Computed values

With r2SCAN+rVV10//rev-vdW-DF2, we obtain for the surface step CH3N(CH3)CH2CHN(CH3)CH3* + O* → CH3N(CH3)CHCHN(CH3)CH3* + OH* on the (0001) face of cobalt (remark: not checked against measurements) a reaction energy for separately adsorbed reactants and products of -0.11 eV.